DFT results

Formula; System; Functional; Remark; Result
reaction Hf(HCl)(NH2)Cp2Cl* → Hf(NH2)Cp2Cl* + HCl* on Hf/N-terminated HfN(100); -; harmonic transition-state theory on optB88-vdW//rev-vdW-DF2; "the same calculation in rev-vdW-DF2 missed its lab check on barriers; an adsorbate's ring lies on the surface, and has nearly left its metal; only an estimate, as no saddle converged; a reactant or product has no intact minimum; further bonds break past the saddle"; "log10 of the forward rate constant in s⁻¹ (200 °C) 11.7; log10 of the forward rate constant in s⁻¹ (300 °C) 11.7; log10 of the forward rate constant in s⁻¹ (400 °C) 11.8"
bond scission of adsorbed CHCHCCHO that gives CHCHCCO* and H* on iridium (100); -; harmonic transition-state theory on optB88-vdW//rev-vdW-DF2; the same calculation in rev-vdW-DF2 missed its lab check on barriers; "log10 of the forward rate constant in s⁻¹ (200 °C) 8.0; log10 of the forward rate constant in s⁻¹ (300 °C) 9.1; log10 of the forward rate constant in s⁻¹ (400 °C) 9.9; log10 of the backward rate constant in s⁻¹ (300 °C, per site at unit coverages) 7.8"
surface reaction MoO2Br2_ads → MoOBr2_ads + O_ads on tetragonal MoSi2(110) terminated by both Mo and Si atoms; -; harmonic transition-state theory on r²SCAN+rVV10//rev-vdW-DF2; "the same calculation in rev-vdW-DF2 missed its lab check on barriers; it probably has a faster way to split; no saddle, as the path falls straight to the products"; "log10 of the forward rate constant in s⁻¹ (200 °C) 12.1; log10 of the forward rate constant in s⁻¹ (300 °C) 12.2; log10 of the forward rate constant in s⁻¹ (400 °C) 12.3; log10 of the backward rate constant in s⁻¹ (300 °C, per site at unit coverages) 8.4; log10 of the reaction probability per collision from the gas (300 °C) 0.0"
the reaction H2* + Br* → HBr* + H* on Mo(321) precovered with 7.2 Br per nm²; 1.11 nm² cell; harmonic transition-state theory on rev-vdW-DF2; "this method missed its lab check on clean surfaces' barriers; the barrier may be too high, as the path starts above the reactants' lowest state; the layer rearranges into a higher form than its reference, and a lower one may exist; only an estimate, as no saddle converged"; "log10 of the forward rate constant in s⁻¹ (200 °C, per site at unit coverages) -13.2; log10 of the forward rate constant in s⁻¹ (300 °C, per site at unit coverages) -8.6; log10 of the forward rate constant in s⁻¹ (400 °C, per site at unit coverages) -5.4; log10 of the backward rate constant in s⁻¹ (300 °C, per site at unit coverages) -1.6"
the reaction HI* → H* + I* on Rh(111) precovered with 7.0 Cl per nm²; 1.01 nm² cell; harmonic transition-state theory on RPBE//rev-vdW-DF2; "an adsorbed state may be short-lived; the reactant is unbound in this method, so this means little"; "log10 of the forward rate constant in s⁻¹ (200 °C) 10.8; log10 of the forward rate constant in s⁻¹ (300 °C) 11.2; log10 of the forward rate constant in s⁻¹ (400 °C) 11.5"
reaction Ru(CH3)Cp(CO)2* + H* → Ru(CH3)(CO)2* + CpH* on Ru(0001) precovered with 10.1 H per nm²; in-plane cell area 1.59 nm²; harmonic transition-state theory on RPBE//rev-vdW-DF2; "the layer rearranges into a higher form than its reference, and a lower one may exist; the search may have missed a lower arrangement of the layer; the path may rise further; only an estimate, as no saddle converged; may be too fast, as any rise to the separated fragments isn't counted"; "log10 of the forward rate constant in s⁻¹ (200 °C, per site at unit coverages) -13.4; log10 of the forward rate constant in s⁻¹ (300 °C, per site at unit coverages) -8.5; log10 of the forward rate constant in s⁻¹ (400 °C, per site at unit coverages) -5.0"
the reaction HN(CH3)2* → N(CH3)2* + H* on Al-terminated NiAl(100); -; harmonic transition-state theory on RPBE//rev-vdW-DF2; -; "log10 of the forward rate constant in s⁻¹ (200 °C) 6.6; log10 of the forward rate constant in s⁻¹ (300 °C) 7.8; log10 of the forward rate constant in s⁻¹ (400 °C) 8.7; log10 of the backward rate constant in s⁻¹ (300 °C, per site at unit coverages) 2.7; log10 of the reaction probability per collision from the gas (300 °C) -3.7"
surface reaction Si3H8* → SiH3SiH2SiH2* + H* on silicon-terminated Mo3Si(110) precovered with 3.0 CO/nm²; in-plane cell area 1.35 nm²; harmonic transition-state theory on RPBE//rev-vdW-DF2; it may split as it lands; "log10 of the forward rate constant in s⁻¹ (200 °C) 11.6; log10 of the forward rate constant in s⁻¹ (300 °C) 12.0; log10 of the forward rate constant in s⁻¹ (400 °C) 12.2"
the reaction SiI3N(CH3)2* → SiI2N(CH3)2* + I* on Si-terminated Mo5Si3(110); -; harmonic transition-state theory on optB88-vdW//rev-vdW-DF2; "the same calculation in rev-vdW-DF2 missed its lab check on barriers; no saddle was found on the path"; "log10 of the forward rate constant in s⁻¹ (200 °C) 12.8; log10 of the forward rate constant in s⁻¹ (300 °C) 13.0; log10 of the forward rate constant in s⁻¹ (400 °C) 13.1; log10 of the backward rate constant in s⁻¹ (300 °C, per site at unit coverages) -1.9; log10 of the reaction probability per collision from the gas (300 °C) 0.0"
reaction Al(N(CH3)2)3* → Al(N(CH3)2)2* + N(CH3)2* on Al-terminated θ-CuAl2(001) precovered with 2.2 acac per nm²; 1.83 nm² cell, acac: acetylacetonate; harmonic transition-state theory on optB88-vdW//rev-vdW-DF2; "the same calculation in rev-vdW-DF2 missed its lab check on clean surfaces' barriers; the surface itself rearranges; the layer rearranges into a higher form than its reference, and a lower one may exist; the layer has a lower arrangement that the search missed; may be too fast, as any rise to the separated fragments isn't counted"; "log10 of the forward rate constant in s⁻¹ (200 °C) -4.7; log10 of the forward rate constant in s⁻¹ (300 °C) -1.6; log10 of the forward rate constant in s⁻¹ (400 °C) 0.6"
reaction Ru(acac)2(CO)2* → Ru(acac)2(CO)* + CO* on Al-terminated RuAl(100); acac: acetylacetonate; harmonic transition-state theory on RPBE//rev-vdW-DF2; the barrier may be far too high, as the path may not begin at the reactant's lowest pose; "log10 of the forward rate constant in s⁻¹ (200 °C) -13.4; log10 of the forward rate constant in s⁻¹ (300 °C) -8.9; log10 of the forward rate constant in s⁻¹ (400 °C) -5.7"
reaction Ti(N(CH3)2)2Cl2* + H* → Ti(N(CH3)2)2Cl* + HCl* on Si-terminated C49-TiSi2(021) (axes a < c < b); -; harmonic transition-state theory on RPBE//rev-vdW-DF2; -; "log10 of the forward rate constant in s⁻¹ (200 °C, per site at unit coverages) -2.8; log10 of the forward rate constant in s⁻¹ (300 °C, per site at unit coverages) -0.1; log10 of the forward rate constant in s⁻¹ (400 °C, per site at unit coverages) 1.8; log10 of the backward rate constant in s⁻¹ (300 °C, per site at unit coverages) 7.1"
reaction SiIOC(CH3)(CHC(CH3)(O))* ⟶ acac* + SiI* on a NiSi(010) slab terminated by Ni and Si (cell axes ordered b < a < c); acac: acetylacetonate; harmonic transition-state theory on optB88-vdW//rev-vdW-DF2; the same calculation in rev-vdW-DF2 missed its lab check on barriers; "log10 of the forward rate constant in s⁻¹ (200 °C) 12.4; log10 of the forward rate constant in s⁻¹ (300 °C) 12.4; log10 of the forward rate constant in s⁻¹ (400 °C) 12.5; log10 of the backward rate constant in s⁻¹ (300 °C, per site at unit coverages) 9.6"
reaction Ni(acac)* → Ni* + acac* on Al-terminated Ni2Al3(10-11); acac: acetylacetonate; harmonic transition-state theory on optB88-vdW//rev-vdW-DF2; "the same calculation in rev-vdW-DF2 missed its lab check on barriers; the barrier may be too low, as DFT didn't follow the whole path; the barrier may be far too high, as the path may not begin at the reactant's lowest pose; an earlier saddle may be higher"; "log10 of the forward rate constant in s⁻¹ (200 °C) 3.9; log10 of the forward rate constant in s⁻¹ (300 °C) 5.6; log10 of the forward rate constant in s⁻¹ (400 °C) 6.8; log10 of the backward rate constant in s⁻¹ (300 °C, per site at unit coverages) 5.2"
CHN(CH)CH2CHN* → CHN(CH)CHCHN* + H* on Co/Si-terminated CoSi2(110); -; harmonic transition-state theory on r²SCAN+rVV10//rev-vdW-DF2; the same calculation in rev-vdW-DF2 missed its lab check on barriers; "log10 of the forward rate constant in s⁻¹ (200 °C) 4.4; log10 of the forward rate constant in s⁻¹ (300 °C) 5.9; log10 of the forward rate constant in s⁻¹ (400 °C) 7.1; log10 of the backward rate constant in s⁻¹ (300 °C, per site at unit coverages) 3.3"
SiH4* → SiH3* + H* on CoSi(100) (Co/Si-terminated) with 2.6 nm⁻² of preadsorbed acetylacetonate; 1.56 nm² cell, acac: acetylacetonate; harmonic transition-state theory on r²SCAN+rVV10//rev-vdW-DF2; "the same calculation in rev-vdW-DF2 missed its lab check on clean surfaces' barriers; the barrier may be too high, as the path starts above the reactants' lowest state; the slab's lower magnetic state isn't used"; "log10 of the forward rate constant in s⁻¹ (200 °C) 9.0; log10 of the forward rate constant in s⁻¹ (300 °C) 9.8; log10 of the forward rate constant in s⁻¹ (400 °C) 10.3; log10 of the backward rate constant in s⁻¹ (300 °C, per site at unit coverages) 11.8"